DFT results

compound; space group; system; functional; remark; electron effective mass [m0]; experiment
Mg3ZnTe4; P-43m; -2% biaxial strain in the (111) plane; DFT (PBE); -; 0.16; -
pyrite-type PtP2; Pa-3; +1.5% biaxial strain in the (001) plane; r2SCAN meta-GGA; -; 0.21; -
Mg2TiGeO6; R3; at 20 GPa; DFT (PBE); -; 1.61; -
AlYSc2O6; R32; -; DFT (PBE); -; 0.50; -
BaSrZrTiO6; P4/n; -; DFT (PBEsol); -; 0.61; -
In3GaP4; Cm; under biaxial strain of +0.5% in the (100) plane; DFT (PBE); -; 0.05; -
CrPO5; P4/n; using the MoPO5 cell parameters; vdW-DF-cx; -; 1.90; -
Al4TeSeS2; P3m1; -; PBE+D3(BJ); -; 0.72; -
BaZnAsF; P4/nmm; -; PBE+D3; doubtful: the gap is so narrow that the bands may be inverted; 0.21; -
NaBiTi2O6; P4mm; -; DFT-LDA; doubtful; 0.78; -
Al4P2AsSb; Pm; -; DFT (PBE); doubtful; 0.22; -
Li3AlH6; R-3; +2% uniaxial strain along [0001]; MS2; -; 0.66; -
51R-SiC; -; -; r2SCAN+rVV10; -; 0.47; SiC (phase not stated): electron mass = 0.6 m_e (mean value)
Cs2NaSbCl6 double perovskite; Fm-3m; -; optB88-vdW; -; 0.58; -
WMoSe2Te2; P3m1; +2.25% biaxial strain in the (0001) plane; DFT (PBE); doubtful; 0.54; -
BaCaZr2O6; Fm-3m; -; DFT (PBEsol); -; 0.49; -
Rb3CsCl3I; Pm-3m; ε = +2% along [110], all other strain components zero; DFT-LDA; -; 0.37; -
WMoSe4; P-6m2; -; PBE+rVV10L; -; 0.54; -
InGa2PAs2; Imm2; under biaxial strain of -2% in the (001) plane; rSCAN; -; 0.06; -
Sn3PtS8; R-3m; -; DFT-LDA; -; 0.46; -
BaCaFeH6; F-43m; -; DFT (PBE); -; 1.38; -
LaYO3; P-3m1; -3% biaxial strain in the (0001) plane; DFT (PBEsol); -; 1.13; -
Mo2SSe3; P-6m2; under biaxial strain of -0.75% in the (0001) plane; MS2; -; 0.63; -
AlBNAs; P-6m2; +1% biaxial strain in the (0001) plane; LDA (VWN); -; 0.25; -
Sc3AlN4; P-43m; -0.75% uniaxial strain along [110]; r2SCAN meta-GGA; -; 0.49; -
RbKPtI6; F-43m; +0.75% uniaxial strain parallel to [111]; DFT (PBEsol); doubtful: the gap is so narrow that the bands may be inverted; 0.28; -
monoclinic WO3; P21/c; -; DFT (PBE); -; 0.50; electron mass = 0.9 m_e (298 K, approximate value)
Ba2ZrTiO6; Pmm2; shear strain of +1.5% between the [001] and [100] directions; DFT (PBE); doubtful: the cells may differ in a second way, such as a distortion that only some of them made, so their differences needn't come from the stated change; 0.74; -
InAlO3; R32; -; DFT (PBEsol); -; 0.26; -
Rb2Au2Hf2PN3; Fmm2; -; DFT (PBEsol); doubtful; 0.32; -
MoTe2; -; atomically thin sheet; DFT (PBEsol); doubtful; 0.57; -
GaAlP2; Pmc21; -; DFT (PBE); -; 0.32; -